Computed values

According to GGA-PBEsol, Nb5Ga (P2/m) (+1.5% uniaxial strain along [100]) (remark: doubtful: it relaxed to a cell whose proportions differ from the given one's by over 8%) has a density of states within about 0.2 eV of the Fermi level of 0.849 states/eV per atom, an energy relative to the unstrained cell of 1.570 meV/atom and a uniaxial stress, positive in tension of 2.104 GPa. According to PET-MAD-S 1.6 (machine-learned potential), LiTaF₆ (lithium hexafluorotantalate) (C2/m, no. 12) has a volume of 13.9 Å³ per atom. According to rVV10, Pd5SnSe2 (I4/mmm) (+3% biaxial strain in the (001) plane, other dimensions held) (remark: doubtful) has an energy relative to the unstrained cell of 13.97 meV/atom. At the LDA level, InAsS (P21/m) shows a formation energy of -0.40 eV per atom.